DFT results

| Formula | Space group | Theory | Remark | Result |
|---|---|---|---|---|
| Er₂InH₂ | I4/mmm, #139 | HSE06 | 4f moments left out | net magnetic moment μ 0.00 μB/atom |
| NbW₂C₂ | R-3m, #166 | r2SCAN | - | ρ × λ 9.5 10⁻¹⁶ Ω m²; ρ × λ (best axis) 8.4 10⁻¹⁶ Ω m²; ρλ figure of merit along the least favorable axis 12.7 10⁻¹⁶ Ω m²; spin polarization of the current (negative for minority spin) 0.00 % |
| Cu₂MgIn₂S₅ | Cm, #8 | DD-RSH-CAM with spin-orbit coupling | - | computed DD-RSH-CAM minimum direct gap minus fundamental gap 0.00 eV |
| CrB-type LaGa | - | r2SCAN | - | cell volume per atom 28.0 Å3/atom |